Calculated properties

Al$_{2}$In$_{3}$P$_{2}$Sb$_{3}$ (No. 160), -1.5% uniaxial strain along [1-100]
functional: r2SCAN
strain energy E$_{s}$: 1.249 meV/atom
σ (uniaxial, tension positive): -1.012 GPa

Al$_{3}$In$_{2}$As$_{5}$ (No. 160)
functional: evGW0@r2SCAN
computed bandgap: 1.72 eV

GaNbF6 (Fm-3m)
functional: N12
remark: doubtful
electron effective mass: 8.70 mₑ

tetragonal NbYO$_{4}$ (No. 88), -1.5% uniaxial strain along [001]
functional: PBEsol
strain energy E$_{s}$: 1.662 meV/atom
σ (uniaxial, tension positive): -2.958 GPa